{"formula": "Ga2BeGeAs4", "sg": "I-42m", "xc": "r2SCAN+rVV10", "shallow-donor binding energy in the hydrogenic effective-mass approximation [meV]": 18.4, "effective donor Bohr radius aD [angstrom]": 30.7, "effective static dielectric constant seen by a point charge": 12.7}
{"formula": "Fe2Ni3Al", "sg": "P4/mmm", "xc": "r2SCAN", "highest magnetic moment on any atom [Bohr magnetons]": 3.02, "net magnetization [T]": 0.00, "magnitude of the spin polarization at the Fermi level [%]": 0.00, "energy of the lowest non-ferromagnetic order relative to the ferromagnetic state [meV per magnetic atom]": -6}